DFT results

Crystal & System & Functional & Remark & Isotropic hyperfine constant a_iso of ¹³⁹La [MHz] & Lanthanum-139 axial hyperfine parameter b (with A∥ = a + 2b) [MHz] \\
\hline
hexagonal lanthanum oxide & substitutional bismuth impurity at the lanthanum site (Bi_La), charge +1, spin 1/2, about C3v symmetry, nucleus: La with 7 O at 2.35 to 2.71 Å, 2.48 Å from the atom with the most spin, mean of 6 alike & PBEsol on HSE06 geometries & this charge is never the stable one; the isotropic part lacks core polarization & -1.17 & 1.21 \\